Calculated properties

B1 LiF, 10 GPa
functional: r2SCAN
remark: doubtful
m_h* (harmonic average over directions): 2.283 m_0